Computed values

We ran MACE-MPA-0 (machine-learned potential) on Co6Mn5Fe (C2/m) and found that its lowest Γ-point phonon frequency excluding acoustic modes (imaginary reported as negative) is 93.08 cm⁻¹.
We ran r2SCAN meta-GGA on tetragonal TaMnPt₆ (P4/mmm) and found that its lowest Γ-point phonon frequency excluding acoustic modes (imaginary reported as negative) is 86.15 cm⁻¹.
We ran PET-OMat-S (machine-learned potential) on tetragonal Cs₃WO₈ (I4̄2m) and found that its lowest Γ-point phonon frequency excluding acoustic modes (imaginary reported as negative) is 42.20 cm⁻¹.
When tetragonal SrYF₅ (P4/mmm) is calculated with SevenNet-0+D3(BJ) (machine-learned potential), the lowest Γ-point phonon frequency excluding acoustic modes (imaginary reported as negative) is 67.97 cm⁻¹.
When orthorhombic InAlSe₃ (Cmc2₁) is calculated with PET-OMAD-S+D3(BJ) (machine-learned potential), the lowest Γ-point phonon frequency excluding acoustic modes (imaginary reported as negative) is 35.05 cm⁻¹.
We ran DFT-LDA on trigonal Sn₂GeSSe₅ (P3m1) and found that its lowest Γ-point phonon frequency excluding acoustic modes (imaginary reported as negative) is 20.37 cm⁻¹.
We ran SevenNet-l3i5 (machine-learned potential) on orthorhombic Co₃Cu (Pmmn) and found that its lowest Γ-point phonon frequency excluding acoustic modes (imaginary reported as negative) is 106.5 cm⁻¹.
We ran rVV10 on CO2 (Pnma) (at 2 GPa) and found that its lowest Γ-point phonon frequency excluding acoustic modes (imaginary reported as negative) is 57.34 cm⁻¹.
We ran SevenNet-0+D3(BJ) (machine-learned potential) on C2H9N4O4Sb (Cc) and found that its lowest Γ-point phonon frequency excluding acoustic modes (imaginary reported as negative) is 29.56 cm⁻¹.
We ran PET-OMat-S+D3(BJ) (machine-learned potential) on CdZnSe2 (P3m1) (-1.2% biaxial strain in the (0001) plane) and found that its lowest Γ-point phonon frequency excluding acoustic modes (imaginary reported as negative) is 37.08 cm⁻¹.
We ran MACE-MPA-0 (machine-learned potential) on orthorhombic Ti₂Ag₃Al₃ (Pmmm) and found that its lowest Γ-point phonon frequency excluding acoustic modes (imaginary reported as negative) is 63.22 cm⁻¹.
We ran DFT (PBEsol) on tetragonal CoNi₂Ga (P4/mmm) (-2% (001) biaxial strain) and found that its lowest Γ-point phonon frequency excluding acoustic modes (imaginary reported as negative) is 163.0 cm⁻¹.
We ran PET-OMat-S (machine-learned potential) on Ca2TiS2Se2 (I4/mmm) and found that its lowest Γ-point phonon frequency excluding acoustic modes (imaginary reported as negative) is -55.56 cm⁻¹.
We ran r2SCAN meta-GGA on tetragonal CrNi₂Ga (P4/mmm) and found that its lowest Γ-point phonon frequency excluding acoustic modes (imaginary reported as negative) is 168.0 cm⁻¹.
We ran DFT (PBEsol) on trigonal ZnMnF₆ (P312) and found that its lowest Γ-point phonon frequency excluding acoustic modes (imaginary reported as negative) is 125.5 cm⁻¹.
We ran DFT (PBEsol) on orthorhombic ordered Ge₀.₅Si₀.₅O₂ (Cmmm) and found that its lowest Γ-point phonon frequency excluding acoustic modes (imaginary reported as negative) is 179.0 cm⁻¹, its orientationally averaged electronic relative permittivity εr,∞ is 3.928 and its n∞ (orientational average) is 1.982.
When Au2Cu2O3 (I41/amd) is calculated with MACE-MPA-0 (machine-learned potential), the lowest Γ-point phonon frequency excluding acoustic modes (imaginary reported as negative) is 41.76 cm⁻¹.
When Ga3Al5N7Sb (P3m1) is calculated with PET-MAD-S 1.6 (machine-learned potential), the lowest Γ-point phonon frequency excluding acoustic modes (imaginary reported as negative) is 32.60 cm⁻¹.
When Pt8Pb (I4/mmm) is calculated with GFN1-xTB (tight binding), the lowest Γ-point phonon frequency excluding acoustic modes (imaginary reported as negative) is 52.81 cm⁻¹.
We ran MACE-MPA-0 (machine-learned potential) on tetragonal MgCo₂AsP (I4mm) and found that its lowest Γ-point phonon frequency excluding acoustic modes (imaginary reported as negative) is 104.5 cm⁻¹.
When tetragonal K₂PbTa₂O₇ (I4/mmm) is calculated with DFT (PBEsol), the lowest Γ-point phonon frequency excluding acoustic modes (imaginary reported as negative) is -67.72 cm⁻¹, the orientationally averaged electronic relative permittivity εr,∞ is 4.754, the n∞ (orientational average) is 2.180 and the ne − no is -0.244.
When rhombohedral Pt₂Cu₂Mn (R3̄m) is calculated with PET-OMat-S (machine-learned potential) (remark: not the ground state), the lowest Γ-point phonon frequency excluding acoustic modes (imaginary reported as negative) is 47.73 cm⁻¹.
We ran PET-OMat-S (machine-learned potential) on tetragonal Sr₂CoBiO₆ (I4/m) and found that its lowest Γ-point phonon frequency excluding acoustic modes (imaginary reported as negative) is -176.8 cm⁻¹.
When monoclinic MnCoPd₂Ni₂ (P2/m) is calculated with PET-OMat-S (machine-learned potential), the lowest Γ-point phonon frequency excluding acoustic modes (imaginary reported as negative) is 62.81 cm⁻¹.
We ran PET-OMat-S+D3(BJ) (machine-learned potential) on tetragonal mercurous fluoride (HgF) (I4/mmm) (1.5 GPa) and found that its lowest Γ-point phonon frequency excluding acoustic modes (imaginary reported as negative) is 41.58 cm⁻¹.
We ran DFT (PBEsol) on Ni2AuIn4 (R-3m) and found that its lowest Γ-point phonon frequency excluding acoustic modes (imaginary reported as negative) is 74.99 cm⁻¹.
We ran MACE-MPA-0 (machine-learned potential) on hexagonal Mn₆Bi₂P (P6̄2m) and found that its lowest Γ-point phonon frequency excluding acoustic modes (imaginary reported as negative) is 80.26 cm⁻¹.
We ran PET-MAD-S 1.6 (machine-learned potential) on monoclinic Nb₃W₇ (C2/m) and found that its lowest Γ-point phonon frequency excluding acoustic modes (imaginary reported as negative) is 113.7 cm⁻¹.
We ran PET-MAD-S 1.6+D3(BJ) (machine-learned potential) on monoclinic BaLaBS₄ (C2/m) and found that its lowest Γ-point phonon frequency excluding acoustic modes (imaginary reported as negative) is 65.32 cm⁻¹.
When rhombohedral Sc₂NbMo₃ (R3̄m) is calculated with HSE06 hybrid DFT, the lowest Γ-point phonon frequency excluding acoustic modes (imaginary reported as negative) is 138.3 cm⁻¹.
We ran PET-OMat-S (machine-learned potential) on tetragonal Na₂MgH₄ (I4/mmm) and found that its lowest Γ-point phonon frequency excluding acoustic modes (imaginary reported as negative) is 93.64 cm⁻¹.
We ran rev-vdW-DF2 on orthorhombic ScHSSe (Cmc2₁) and found that its lowest Γ-point phonon frequency excluding acoustic modes (imaginary reported as negative) is 67.55 cm⁻¹, its strong optical absorption onset E_onset at 10 μm⁻¹ is 2.006 eV, its reflectivity at 589 nm is 31.05 %, its 589 nm refractive index is 3.371, its extinction coefficient k at 589 nm is 0.673 and its 193 nm refractive index is 1.802.